Compound & Symmetry & System & observed & Method & Remark & Result \\
\hline
Ba$_{2}$SbTaO$_{6}$ & #225 & - & - & LDA & - & average volume per atom 15 Å³/atom \\
PbS & - & two-dimensional crystal & - & GGA-PBEsol & - & electron affinity 2.9 eV \\
HfZr2TaO8 & P-4m2 & - & - & GGA-PBEsol & - & unit-cell edge length a 3.567 angstrom; lattice constant c 10.20 angstrom; density ρ 8.573 g/cm³; mean nearest-neighbor separation 2.066 angstrom; shortest Zr–neighbor distance in the first coordination shell 2.074 angstrom; distance from Zr to its farthest first-shell neighbor 2.354 angstrom \\
ordered CdS$_{0.5}$Se$_{0.5}$ & #166 & - & - & PW91 & - & calculated band-gap energy 0.0 eV \\
HfSnO$_{4}$ & #51 & - & - & r²SCAN & - & calculated band-gap energy 3.5 eV \\
HfMo$_{2}$N$_{3}$ & #12 & - & - & GGA-PBE & - & DOS within ~0.4 eV of E$_{F}$ 0.343 states/eV per atom \\
3R-WS$_{2}$ & #160 & -1% (10-10) biaxial strain & unstrained WS2 (3R, R3m): optical gap = 2.07 eV & PBE+D3(BJ) & - & calculated band-gap energy 0.8 eV \\
CsKCa2Sb2 & Pmmm & - & - & PET-MAD-S 1.6 (machine-learned potential) & without LO-TO splitting & highest phonon wavenumber at q = 0 (without LO–TO splitting) 180 cm^-1 \\
Cd$_{2}$In$_{3}$ScO$_{8}$ & #166 & in the unit cell of Cd$_{2}$In$_{3}$AlO$_{8}$ & - & LAK & - & calculated smallest direct gap 2.555 eV \\
In2GaAlSb4 & Fmm2 & +1.5% biaxial strain in the (001) plane & - & MACE-MPA-0+D3(BJ) (machine-learned potential) & - & strain-induced change in total energy 2.333 meV/atom; average in-plane stress (σ$_{xx}$ + σ$_{yy}$)/2 (tensile > 0) 0.783 GPa \\
ZnSnAs2 & I-42d & on the lattice of ZnGeAs2 & - & GGA-PBEsol & - & K$_{0}$ 100 GPa \\
KLaHf$_{2}$Se$_{6}$ & #123 & - & - & r²SCAN & without LO-TO splitting & highest phonon wavenumber at q = 0 (without LO–TO splitting) 268 cm^-1 \\
LaIr$_{3}$Ge$_{2}$ & #191 & uniaxial strain ∥ [1-100]: +3% & - & GGA-PBEsol & - & average volume per atom 18 Å³/atom \\
tetragonal CsPb$_{2}$Cl$_{5}$ & - & in the unit cell of CsPb$_{2}$Br$_{5}$ & - & PBEsol+D3 & - & electron band mass 0.76 m_0 \\
CdI2-type HfSe$_{2}$ & - & - & a = 3.75 Å (hexagonal), density = 7.46 g/cm³ & PBE+D3(BJ) & - & unit-cell edge length a 3.715 angstrom; lattice constant c 6.078 angstrom; density ρ 7.689 g/cm³; mean nearest-neighbor separation 2.666 angstrom; shortest Hf–neighbor distance in the first coordination shell 2.666 angstrom; distance from Hf to its farthest first-shell neighbor 2.666 angstrom \\
Cs$_{3}$MnFe$_{2}$F$_{9}$ & #194 & - & - & r²SCAN & - & largest local magnetic moment (spin contribution) 4.600 μB \\